GGA-PBEsol gives a neutral Mn-site vacancy in Li2MnF5 [C2/c] (32-atom cell, from the pure elements) a ΔE_f of 5.34 eV.